Calculated properties

chlorine incorporated in place of oxygen in an amorphous Ga-Zn-O network (Ga-to-Zn ratio of 2 to 1), O site with Ga–O bonds of 1.94 and 2.13 Å and Zn–O bonds of 1.97 and 1.98 Å before substitution by HSE06 (remark: a learned potential made the glass; not checked against measurements; one site in one model) => (-/+) defect level below the bottom of the conduction band -0.22 eV
O at an interstitial site in amorphous In-Ga-Zn oxide (In:Ga:Zn = 3:2:1 at. ratio), at a site where it rests at charge 0 as a peroxide ion, with O bonded to Ga at 1.89 Å, Ga at 2.06 Å, and O bonded to Ga at 2.08 Å, In at 2.15 Å, In at 2.34 Å by HSE06 (remark: a learned potential made the glass; not checked against measurements, and a related check on crystals missed; a single hole may be bound too weakly; one site in one model) => (-/0) defect level below the bottom of the conduction band 0.49 eV, (2-/-) defect level below the bottom of the conduction band 1.31 eV, (2-/-) defect level above the top of the valence band 1.23 eV